[r2SCAN] rhombohedral Ag6AsO8P (space group R3), (10-10)-plane biaxial strain: -1.5%: lattice constant c = 10.41 Å, density ρ = 6.542 g/cm3, mean NN distance = 1.861 Å, minimum first-shell distance around Ag = 2.231 Å, first-shell Ag bond distance (max.) = 2.521 Å, lattice strain perpendicular to the (10-10) planes = 2.346 %
[HSE06] rhombohedral Al3GaMg2O8 (space group R3m), (10-10)-plane biaxial strain: +2.4%: lattice constant c = 14.49 Å, density ρ = 3.935 g/cm3, mean NN distance = 1.897 Å, minimum first-shell distance around Mg = 1.932 Å, first-shell Mg bond distance (max.) = 2.077 Å, lattice strain perpendicular to the (10-10) planes = -1.471 %
[PBEsol] tetragonal ordered Ge0.5Si0.5O2 (space group P-42_1m), (100)-plane biaxial strain: -1.6%: lattice constant c = 5.491 Å, density ρ = 5.372 g/cm3, mean NN distance = 1.780 Å, minimum first-shell distance around O = 1.763 Å, first-shell O bond distance (max.) = 1.892 Å, lattice strain perpendicular to the (100) planes = 1.683 %
[r2SCAN] tetragonal O5Ti4 (space group I4/m), (100)-plane biaxial strain: -1%: lattice constant c = 4.102 Å, density ρ = 5.011 g/cm3, mean NN distance = 2.032 Å, minimum first-shell distance around O = 1.994 Å, first-shell O bond distance (max.) = 2.142 Å, lattice strain perpendicular to the (100) planes = 1.830 %; vs experimental value: unstrained O5Ti4 (tetragonal, I4/m): a = 6.632, c = 4.156 Å (phase stable below 720 C, X-ray diffraction)
[HSE06] scheelite scandium vanadate, uniaxial strain ε = -0.8% along [110]: lattice constant c = 10.67 Å, density ρ = 4.247 g/cm3, mean NN distance = 1.794 Å, minimum first-shell distance around O = 1.711 Å, first-shell O bond distance (max.) = 1.722 Å, average Poisson strain = 0.328 %; vs experimental value: unstrained ScVO4 (I41/amd): density 3600 kg/m³, or 3.6 g/cm³
[r2SCAN] Al6C3N2 (space group R-3m), +0.5% uniaxial strain along [1-100]: lattice constant c = 40.20 Å, density ρ = 3.046 g/cm3, mean NN distance = 1.898 Å, minimum first-shell distance around Al = 1.815 Å, first-shell Al bond distance (max.) = 2.012 Å, average Poisson strain = -0.132 %; vs experimental value: unstrained Al6C3N2 (15R, R-3m): a = 3.248, c = 40.03 Å; unstrained Al6C3N2 (R-3m): density 3.04 g/cm³
[r2SCAN] rhombohedral In3Pd4 (space group R-3), uniaxial strain ε = +0.75% along [1-100]: lattice constant c = 5.608 Å, density ρ = 10.65 g/cm3, mean NN distance = 2.740 Å, minimum first-shell distance around Pd = 2.730 Å, first-shell Pd bond distance (max.) = 3.577 Å, average Poisson strain = -0.301 %
[r2SCAN] tetragonal Co2Si2Ta (space group I4/mmm), (100)-plane biaxial strain: +2.4%: lattice constant c = 9.897 Å, density ρ = 9.213 g/cm3, mean NN distance = 2.329 Å, minimum first-shell distance around Ta = 2.800 Å, first-shell Ta bond distance (max.) = 3.112 Å, lattice strain perpendicular to the (100) planes = -2.067 %